DFT results

At the RPBE ΔSCF on r2SCAN+rVV10 geometries level, a surface Co atom (bonded to 9 Co, and to Al of the adsorbate; 0.1 Å below the adsorbate-free surface's top heavy atom; one of 2 alike) beside the adsorbed product of the step AlCl3 → AlCl2* + Cl* on bare Co(0001) (coverage 1.19 per nm²) (remark: its lab check passed, but had no case like this; its calibration, in a metal, may not carry over; the product may have lower forms; about the mean of a spin-split line) shows a core-level Co 2p3/2 binding energy (from the Fermi level, calibrated to one measured line) of 778.22 eV.
According to RPBE ΔSCF on r2SCAN+rVV10 geometries, a Co atom (bonded to 4 C and Co, and to Si of the surface) of intact adsorbed Co2(CO)8 on bare CoSi2(111), ending in a Si-Co-Si trilayer (coverage 0.91 per nm²) (remark: its lab check passed, but had no case like this; its calibration, in a metal, may not carry over; at best metastable, as a reacted form is lower; less sure for a transition metal in a compound) has a core-level Co 2p3/2 binding energy (from the Fermi level, calibrated to one measured line) of 780.35 eV.